Within HSE06-D3//r²SCAN+rVV10, AlMe3 adsorbed on α-cristobalite SiO2(101) with 4.9 Cl per nm² (0.61 intact molecules per nm²) (remark: not checked against measurements; at best metastable, as a reacted form is lower in r2SCAN+rVV10) is found to have an adsorption energy relative to ½ Al2Me6 of 0.05 eV.